First-principles data

CdHg2Zn2Se5 in I-4m2, (100) surface, 8.3 Å film by LDA → ionization potential 5.50 eV
Sr2TiPd3As4 (strontium titanium palladium arsenide) in #115, Pd_Ti^{0}, 40-atom cell, from the pure elements by HSE06 (remark: doubtful: it includes the strain energy of another functional's geometry) → formation energy 0.50 eV
RuCrO4 (ruthenium chromium oxide) in #65, (010) face, 9.6 Å film by MACE-MPA-0 (machine-learned potential) → surface energy 0.61 J/m²
B1 Cl2 Cs1 O3 Zn2 in #155 by r2SCAN+D3(BJ) → calculated widest gap near the Fermi level 4.435 eV, calculated gap between filled and empty levels 4.435 eV